First-principles data

Calculations on orthorhombic CuInSb2S5 (#36) with r²SCAN yield a first-order pressure coefficient of the electronic gap of -21.5 meV/GPa, a calculated band gap volume deformation potential of 0.74 eV, a calculated rate of change of the minimum vertical gap with the natural logarithm of volume of 0.74 eV and a bulk modulus under hydrostatic loading of 34.3 GPa.